Simulation summary

Calculations on a (101̄0) slab of trigonal Ta₇Nb₂ in P3̄m1 (Ta₂Nb-terminated, with 3 Ta beneath) with r2SCAN yield an outward displacement of the outermost Nb atoms relative to the slab centre of -0.18 Å.
With r2SCAN, we obtain for a (001) slab of tetragonal Y₂MnZnC in P4/mmm (Y₂C-terminated, with MnZn beneath and, on the other side, MnZn-terminated, with Y₂C beneath) an average surface formation energy of 1.60 J/m² and a mean tensile surface stress τ (in-plane average) of 1.3 N/m.